Computed values

- AuPd2InSn2 (space group P-3m1), (10-10) surface, 4.0 Å film: r2SCAN+SOC (remark: doubtful: it includes the strain energy of another functional's geometry) surface energy γ 0.60 J/m2
- CaLaPt4In2 (space group P-6m2), (11-20)-oriented surface, 6.9 Å slab: HSE06 hybrid DFT (remark: doubtful) mean density of states in a window of roughly ±0.2 eV centred on EF 0.264 states/eV per atom